Computed values

crystal, space group, case, functional, result
ordered AgScS1.5Se0.5, "C2, monoclinic", biaxially strained by -2% in the (001) plane, r²SCAN, calculated band gap 1.95 eV
CuAu3I4, P-43m, -, PET-OMAD-S+D3(BJ) (machine-learned potential), volume 29.7 Å³/atom
Pd2Mg3Ca2, "C2/m, monoclinic", biaxially strained by -1% in the (001) plane, HSE06, "density of states within about 0.2 eV of the Fermi level 0.397 states/eV per atom; energy relative to the unstrained cell 0.990 meV/atom; mean in-plane stress, positive in tension -0.711 GPa"
W3MoS2Se6, Pmm2, -, rVV10, volume 20.7 Å³/atom